formula, symmetry, functional, result
tetragonal Cl2I2Rb2Sn, #139, r2SCAN+rVV10, principal EFG component Vzz at the I site 17.4 ×10²¹ V/m²; EFG asymmetry (I) 0.00; unsigned quadrupole coupling constant (QCC) of I 290 MHz; max. NQR freq. (I) 86.9 MHz; principal EFG component Vzz at the Cl site 9.43 ×10²¹ V/m²; EFG asymmetry (Cl) 0.25
Y2MgCu3Ge4, P-4m2, r²SCAN, principal EFG component Vzz at the Y site 4.15 ×10²¹ V/m²; EFG asymmetry (Y) 0.22; principal EFG component Vzz at the Mg site -0.62 ×10²¹ V/m²; EFG asymmetry (Mg) 0.00; unsigned quadrupole coupling constant (QCC) of Mg 2.97 MHz; max. NQR freq. (Mg) 0.890 MHz
monoclinic As4NiPd3Zr3, #6, r²SCAN, principal EFG component Vzz at the Ni site 4.08 ×10²¹ V/m²; EFG asymmetry (Ni) 0.33; unsigned quadrupole coupling constant (QCC) of Ni 16.0 MHz; max. NQR freq. (Ni) 8.13 MHz
orthorhombic CuO3Y, #62, r²SCAN, principal EFG component Vzz at the Y site 4.72 ×10²¹ V/m²; EFG asymmetry (Y) 0.87; principal EFG component Vzz at the Cu site -14.2 ×10²¹ V/m²; EFG asymmetry (Cu) 0.06; unsigned quadrupole coupling constant (QCC) of Cu 75.5 MHz; max. NQR freq. (Cu) 37.8 MHz
hexagonal EuGaSn, #194, r²SCAN, principal EFG component Vzz at the Ga site 4.18 ×10²¹ V/m²; EFG asymmetry (Ga) 0.01; unsigned quadrupole coupling constant (QCC) of Ga 17.3 MHz; max. NQR freq. (Ga) 8.64 MHz; principal EFG component Vzz at the Sn site -8.74 ×10²¹ V/m²; EFG asymmetry (Sn) 0.01
hexagonal Al3BaCa2Ga2, #194, r²SCAN, principal EFG component Vzz at the Ba site -1.29 ×10²¹ V/m²; EFG asymmetry (Ba) 0.00; unsigned quadrupole coupling constant (QCC) of Ba 7.36 MHz; max. NQR freq. (Ba) 3.68 MHz; principal EFG component Vzz at the Ca site -0.06 ×10²¹ V/m²; EFG asymmetry (Ca) 0.00
hexagonal Al4Ge2Sr3, #189, r²SCAN, principal EFG component Vzz at the Sr site 3.80 ×10²¹ V/m²; EFG asymmetry (Sr) 0.34; unsigned quadrupole coupling constant (QCC) of Sr 28.0 MHz; max. NQR freq. (Sr) 4.63 MHz; principal EFG component Vzz at the Ge site -16.2 ×10²¹ V/m²; EFG asymmetry (Ge) 0.00
trigonal Ge3O8Si, #154, r²SCAN, principal EFG component Vzz at the Si site -0.74 ×10²¹ V/m²; EFG asymmetry (Si) 0.97
monoclinic FeNaSe3V, #11, r²SCAN, principal EFG component Vzz at the Na site 0.57 ×10²¹ V/m²; EFG asymmetry (Na) 0.17; unsigned quadrupole coupling constant (QCC) of Na 1.45 MHz; max. NQR freq. (Na) 0.726 MHz; principal EFG component Vzz at the Fe site -1.59 ×10²¹ V/m²; EFG asymmetry (Fe) 0.27
AuZnIn2, Amm2, r²SCAN, principal EFG component Vzz at the Zn site 4.77 ×10²¹ V/m²; EFG asymmetry (Zn) 0.02; unsigned quadrupole coupling constant (QCC) of Zn 14.1 MHz; max. NQR freq. (Zn) 4.22 MHz
orthorhombic AlIr5Zr2, #55, r²SCAN, principal EFG component Vzz at the Zr site 1.39 ×10²¹ V/m²; EFG asymmetry (Zr) 0.57; unsigned quadrupole coupling constant (QCC) of Zr 5.91 MHz; max. NQR freq. (Zr) 1.68 MHz; principal EFG component Vzz at the Al site -1.77 ×10²¹ V/m²; EFG asymmetry (Al) 0.62
LiMg2AlS4, Pmn21, r²SCAN, principal EFG component Vzz at the Li site 0.035 ×10²¹ V/m²; EFG asymmetry (Li) 0.31; unsigned quadrupole coupling constant (QCC) of Li 0.034 MHz; max. NQR freq. (Li) 0.017 MHz; principal EFG component Vzz at the Mg site 0.20 ×10²¹ V/m²; EFG asymmetry (Mg) 0.75